Computed values

Compound & Space group & Case & Functional & Remark & Result \\
\hline
NiAu$_{2}$Sn$_{4}$ & C2/m & - & DFT-LDA & - & density of states within about 0.2 eV of the Fermi level 0.384 states/eV per atom \\
HfPd$_{5}$In$_{4}$(101) surface & P4/mmm & 9.7 Å thick film & vdW-DF3-opt1 & - & density of states within about 0.2 eV of the Fermi level 0.528 states/eV per atom \\
Ta$_{4}$Nb$_{4}$Mo(100) surface & I4/mmm & 9.8 Å thick film & r²SCAN+SOC & - & density of states within about 0.2 eV of the Fermi level 0.939 states/eV per atom \\
Fr3Bi & - & (110) film, about 10 Å thick, with Cs for the outermost Fr & DFT (PBEsol) & - & density of states within about 0.2 eV of the Fermi level 0.655 states/eV per atom \\
Pd$_{4}$Ag(001) surface & Immm & 13.8 Å thick film & HISS & - & density of states within about 0.2 eV of the Fermi level 0.789 states/eV per atom \\
MgNbZn$_{2}$ & P4/mmm & - & r2SCAN meta-GGA & - & density of states within about 0.2 eV of the Fermi level 0.291 states/eV per atom; mean Fermi velocity 5.806 10⁵ m/s \\
Au4Cu & I4/mmm & - & r2SCAN meta-GGA & - & density of states within about 0.2 eV of the Fermi level 0.261 states/eV per atom \\
Pd$_{2}$Ni & - & (001)-oriented film, around 12 Å thick, {110} surface in the parent cubic setting, substitutional Pt on the outermost Pd sites & HSE06 hybrid DFT & - & density of states within about 0.2 eV of the Fermi level 0.389 states/eV per atom; spin polarisation near the Fermi level -41.90 %; largest spin moment on one atom 1.479 μB \\
Pd$_{4}$Cu$_{3}$Al$_{2}$(10-11) surface & P-3m1 & 9.9 Å thick film & r²SCAN+SOC & doubtful & density of states within about 0.2 eV of the Fermi level 0.398 states/eV per atom \\
V$_{2}$CAs$_{2}$ & R-3m & - & vdW-DF-cx & - & density of states within about 0.2 eV of the Fermi level 0.695 states/eV per atom \\
NiAuAgIn$_{2}$(11-20) surface & P3m1 & 8.8 Å thick film & r2SCAN meta-GGA & doubtful & density of states within about 0.2 eV of the Fermi level 0.493 states/eV per atom \\
Fe$_{2}$Co$_{2}$Ni(100) surface & I4mm & 3.7 Å thick film & DFT (PBEsol) & - & density of states within about 0.2 eV of the Fermi level 1.179 states/eV per atom; spin polarisation near the Fermi level -71.89 %; largest spin moment on one atom 2.802 μB \\
In2Se & - & (001) film, about 9 Å thick, with Tl for the outermost In & WC & - & density of states within about 0.2 eV of the Fermi level 0.218 states/eV per atom \\
AgCu$_{9}$(110) surface & P4/mmm & 3.7 Å thick film & DFT-LDA & doubtful & density of states within about 0.2 eV of the Fermi level 0.221 states/eV per atom \\
Ni$_{2}$CuIn$_{2}$(10-10) surface & P-3m1 & 7.1 Å thick film & r2SCAN meta-GGA & doubtful & density of states within about 0.2 eV of the Fermi level 0.542 states/eV per atom \\
Sc$_{2}$Zr$_{3}$Ni$_{2}$(001) surface & C2/m & 15.0 Å thick film & HSE06 hybrid DFT & - & density of states within about 0.2 eV of the Fermi level 0.610 states/eV per atom \\